According to ωB97X-D3(BJ), the gas-phase silylation Pt(MeCp)(CH3)3 + Si2Cl6 → Pt(SiCl3)(MeCp)(CH3)2 + SiCl3CH3 has a Pt-Si distance (new bond in the first product) of 2.25 Å, a Pt-Si Mayer bond order (new bond in the first product) of 0.96, a Hirshfeld charge on the Pt in the first product of 0.40 e, a Si-C distance (new bond in the second product) of 1.84 Å, a Si-C Mayer bond order (new bond in the second product) of 1.18 and a Hirshfeld charge on the Si in the second product of 0.36 e.